crystal  symmetry  case  theory  remark  result
Ba2SiP2  P21/c  (0 1 1) face, top layer Ba, then BaP, from the bulk band edges  HSE  -  IP 2.2 eV
Sc2O3  -  interstitial Cl diffusion, bixbyite, q=+1  r²SCAN  this method missed its lab check  E_m (3D) 1.79 eV
Nb3Sc11O24  P1  Fe substituting for Sc, Wyckoff site 1a, x = 0.53, y = 0.28, z = 0.18  r2SCAN with HSE06 band edges  further charges may be stable  (0/-1) CTL above the VBM 3.53 eV; (0/-1) CTL below the CBM 1.27 eV; (-1/-2) CTL above the VBM 4.20 eV; (-1/-2) CTL below the CBM 0.60 eV
C6H3Cl2OTl  P21/c  C vacancy, site 4e at 0.46 0.19 0.6, in equilibrium with the phases into which the crystal would decompose  r2SCAN+rVV10 with HSE06 band edges  further charges may be stable  formation energy (E_F = E_g/2) 0.80 eV
double perovskite NbDySr2O6  -  neutral vacancy on the Nb sublattice, Nb-rich growth conditions  r²SCAN  -  defect formation energy (no ionic relaxation) 19.20 eV; change in total magnetization ΔM (4f moments not counted) 1 μ_B
Sr3BaO4  Pm-3m  (1 1 0) face, top layer a half layer of Sr2O2, then BaSrO2, from the bulk band edges  r²SCAN  -  IP 3.2 eV
PtCu2Br6  R-3  -  r2SCAN+rVV10  -  area-normalized exfoliation energy 17.6 meV Å⁻²; exfoliation energy 72 meV/atom; ionisation energy of the monolayer 6.07 eV
Bi2Se3  P21/m  (1 0 1) face, top layer Bi2Se3, then Bi2Se3, from the bulk band edges  HSE  -  IP 5.6 eV
YSi3  I4/mmm  (0 0 1) face, top layer a half layer of Y, then Y  r²SCAN  -  isotropic surface stress f (tensile positive) 1.4 N/m
Ba3GeO5  I4/mcm  vacancy on the O sublattice, Wyckoff position 4c at (0, 0, 0)  r2SCAN with HSE06 band edges  further charges may be stable; The perfect crystal gains by a distortion that a defect or a carrier set off in another calculation, so it is probably unstable at 0 K, and these numbers are for the undistorted form  unpaired-spin count for q = +2 0.00; unpaired-spin count for q = +1 1; unpaired-spin count for q = 0 0.00
tetragonal SnP  -  (1 0 1) face, top layer P, then Sn  r²SCAN  -  work function 4.6 eV
Al12Si  Im-3  (3 1 0) face, top layer Al, then 2 Al, Al and 2 Al  r²SCAN  -  work function 4.2 eV